Calculated properties

Task: estimate the r2SCAN+U+rVV10 result for MoCl2 in P-1.
Answer: total magnetic moment per atom 0.00 Bohr magnetons per atom

Q: What does DFT (r2SCAN) give for Cs4K2(O2)3 in Immm, orthorhombic?
A: The mean atomic volume is 23.7 Å³ per atom.

Q: What does DFT (r2SCAN) give for C36 TaZn2?
A: The density ρ is 11.86 g cm⁻³, the energy relative to competing phases is -35 meV per atom, the crystal binding energy relative to isolated atoms is 3.79 eV atom⁻¹ and the density of states at the Fermi level is 0.30 per eV per atom.

Q: What does DFT (r2SCAN) give for KCoCl4 in C2/c?
A: The formation energy per atom is -1.31 eV atom⁻¹.

Task: estimate the DFT (PBE) result for NaLiAuBi in Amm2, orthorhombic.
Answer: calculated energy gap 0.06 eV

Task: estimate the DFT (r2SCAN) result for BaCuSn3 in I4mm, tetragonal.
Answer: total magnetic moment per atom 0.00 Bohr magnetons per atom

Task: estimate the r2SCAN with independent particles and HSE06's gap, at 589 nm result for LuInN2 in R-3m, rhombohedral (gap: HSE06, wavelength: 589, thickness: 500).
Answer: refractive index n at 589 nm (below the direct band gap) 2.81 and birefringence at 589 nm (if below the direct band gap) 0.087

Task: estimate the DFT (r2SCAN) result for K2IrO3 in Immm (remark: the magnetic order is undecided).
Answer: total magnetic moment per atom 0.00 Bohr magnetons per atom

Q: What does an optimally tuned hybrid (PBE-based) give for RbLuO2 in R-3m, rhombohedral?
A: The short-range HFX fraction αSR (tuned) is 27.2 % and the spread Ω of the Wannier function used in the optimal tuning is 1.30 Å².

In experiments on GdCo5 (P6/mmm), the saturation magnetisation is 0.363 T (CaCu5 type).
Q: What does DFT (r2SCAN) give for CaCu5-type GdCo5?
A: The maximum atomic magnetic moment μ_max is 7.30 μ_B, the magnetic polarization J is 0.10 T, the abs(P(EF)) is 80 % and the ferromagnetic stabilization energy relative to the lowest competing magnetic order is -63 meV per magnetic atom.

Task: estimate the DFT (r2SCAN) result for SrAu2Ge2 in P4/nmm, tetragonal.
Answer: total magnetic moment per atom 0.00 Bohr magnetons per atom

Q: What does DFT (r2SCAN) give for La2Fe2Co12Cu3 in R3m, rhombohedral?
A: The total magnetic moment per atom is 1.31 Bohr magnetons per atom.

Q: What does hybrid DFT (HSE06) give for Ba2OTe in P3_121, trigonal?
A: The formation energy per atom is -2.28 eV atom⁻¹.

Q: What does DFT (PBE) give for MgBe2As2 in P-3m1, trigonal?
A: The formation energy per atom is -0.33 eV atom⁻¹.

Q: What does DFT (r2SCAN) give for sodium lutetium sulfide in P-3m1, trigonal?
A: The formation energy per atom is -2.06 eV atom⁻¹.

Experimentally, AlPO4 (α-quartz type, P3121) has a bulk modulus of 29.3 GPa (298 K, adiabatic, Hill average from single-crystal constants, ultrasonic pulse).
Task: estimate the DFT (r2SCAN) result for aluminium phosphate in I-4, tetragonal.
Answer: bulk modulus 21 GPa